Simulation summary

[HSE06] polar orthorhombic ZrO2 containing Sn on 3.12% of cation sites and uncompensated V_O on 1.56% of O sites, stress-free, Zr31SnO63 SQS supercell, one configuration (remark: not checked against measurements): calculated band-gap energy (counting any defect levels) = 3.61 eV
[r2SCAN] 4H-SiC, O interstitial defect, spin magnetic moments of 1 and 0 μB in charge states -1 and -2, respectively, metastable in charge state -1 (remark: one charge is never the lowest (negative U); this method missed its lab check): trap level Et − Ev (−2/−1) = 0.62 eV, trap depth Ec − Et (−2/−1) = 1.99 eV
[binary-encounter-Bethe (BEB) theory on Hartree-Fock orbitals with an ωB97M-V threshold] gaseous InCl2(OtBu), name: (tert-butoxo)dichloroindium (remark: not checked against measurements): maximum total electron ionization cross section σ_max = 20.9 Å², electron energy at the ionization cross section maximum = 79 eV
[ωB97X-D3(BJ)] gaseous GaH3(NHMe2), name: (dimethylamine)trihydridogallium: charge on the Ga atom from Hirshfeld population analysis (HPA) = 0.19 e, Hirshfeld charge on each terminal H atom bonded to the central Ga = -0.17 e, Hirshfeld charge on the dimethylamine ligand = 0.30 e